An O atom (bonded to 3 In and 1 Zn; 3.87 Å from the defect) at an O vacancy holding one H (charge +1; as H on metal; the missing O was bonded to 2 In and 1 Ga; nearest metals Ga at 2.0 Å, In at 2.1 Å, In at 2.7 Å, Ga at 3.0 Å and Zn at 3.3 Å) in underdense amorphous InGaZnO4 of density 5.53 g/cm³ was studied in HSE06 on r²SCAN geometries (remark: such values missed their lab check; a learned potential made the glass), where its ¹⁷O quadrupole coupling C_Q (eQV_zz/h) equals 2.31 MHz.